Simulation summary

At the r2SCAN+D3(BJ) level, a sheet of MgCdCl4 (+1.5% biaxial strain in its plane) shows an ionization potential of 8.35 eV.